DFT results

Cl/Rh(111) with 16.1 Cl atoms nm⁻² adsorbed on the originally clean surface, 0.75 nm² surface cell / rev-vdW-DF2//r2SCAN+rVV10 (remark: a rebuilt layer, which a real surface needn't reach; r2SCAN+rVV10 missed its lab check on level shifts; r2SCAN+rVV10's magnetism here may be an artefact) / work function 7.05 eV / work function change upon surface modification 1.61 eV
GaP (gallium phosphide), Ga antisite on the P site (Ga_P), total magnetic moment 3 μB for q = +1 and 2 μB for q = 0 / DD-r2SCAN + one-dimensional multiphonon theory with HSE06 coupling (remark: the spin is unsure; such values missed their lab check badly, and real capture can be far faster) / hole-capture cross section of the 0 charge state at 300 K, direct multiphonon process 1.2e-14 cm²